compound; system; functional; remark; result
Mo substituting for Ru at the Σ3 (112)[1-10] symmetric tilt grain boundary in CsCl-type RuAl; solute coverage of 1.15 nm⁻²; DFT (PBEsol); not checked against measurements; E_seg at the most stable site vs. the same site type in bulk RuAl (negative if bound) -0.69 eV
aqueous cleavage of the Si-Si bond of Si(SiH3)(CH3)(OH)-SiH3 (a cluster model of silicon with carbon) by OH⁻; plus 3 explicit H2O, etchant conc. 1 M, proceeding associatively; DLPNO-CCSD(T)/CBS//B3LYP-D4 plus ωB97M-V/SMD solvation; this method missed its lab check; "relative Gibbs energy of the pre-reactive complex (25 °C, separated reactants as zero) -11.1 kJ/mol; free energy of TS1 (Si–O formation with H transfer) relative to the isolated reactants at 25 °C 50.0 kJ/mol; ΔG for forming the first intermediate, an adduct, from the separate reactants at 25 °C 36.8 kJ/mol; Gibbs free energy ΔG at 25 °C of the second transition state, in which the Si–Si bond breaks, referenced to infinitely separated reactants 48.3 kJ/mol; relative Gibbs energy ΔG of INT2 (bond cleaved, incoming group bound to the central atom, 25 °C, separated reactants as zero) -3.0 kJ/mol; Gibbs free energy of TS3 (H transfer) relative to the separated reactants at 25 °C 4.5 kJ/mol"
a single Rh adatom on bare TiN(111), ending in Ti; -; RPBE; "the same calculation in r2SCAN+rVV10 missed its lab check on metal adatoms; the program warned about an electronic state; the slab's magnetism may be an artefact"; adatom adsorption energy E_ads (gas-phase atom as zero, negative if bound) -5.748 eV
the gas-phase reaction SnMe(OH)3 → SnMe(OH)2 + OH; -; ωB97M-V//PBE0-D3(BJ); not checked against measurements; "enthalpy of bond dissociation at 298 K 384.4 kJ/mol; reaction free energy at 298 K and 1 bar 336 kJ/mol; reaction free energy at 500 K and 1 bar 303 kJ/mol; reaction free energy at 700 K and 1 bar 271 kJ/mol"